According to ωB97X-D3(BJ), gaseous MoH2F⁻ (quintet, anion of: fluorodihydridomolybdenum) has a Mo Hirshfeld charge of -0.01 e, a per-atom H Hirshfeld charge of -0.27 e, a F Hirshfeld charge of -0.46 e, a Hirshfeld spin population ρ_spin(Mo) of 3.81, an integrated spin density on each H atom (Hirshfeld partitioning) of 0.05 and a Hirshfeld spin population ρ_spin(F) of 0.08.